Computed values

formula & symmetry & functional & result \\
\hline
NbTi$_2$Hf$_2$C$_2$N$_3$ & Imm2, no. 44 & r2SCAN meta-GGA & mean C–neighbor distance (6 nearest neighbors) 2.211 Å \\
Nb$_2$Ta$_2$C$_3$N & Cmm2, no. 35 & DFT (PBE) & mean C–neighbor distance (6 nearest neighbors) 2.262 Å \\
Hf4Zr4SiCN6 & P2/m & DFT (PBE) & mean C–neighbor distance (6 nearest neighbors) 2.368 Å; mean Si–neighbor distance (6 nearest neighbors) 2.530 Å \\
Nb$_5$Hf$_3$C$_2$N$_6$ & Amm2, no. 38 & r2SCAN meta-GGA & mean C–neighbor distance (6 nearest neighbors) 2.208 Å \\